DFT results

formula & case & functional & remark & VBM depth below vacuum [eV] \\
\hline
HfS$_5$SeSn$_2$ & freestanding sheet, -0.75% equibiaxial in-plane strain & PBEsol & doubtful & 6.24 \\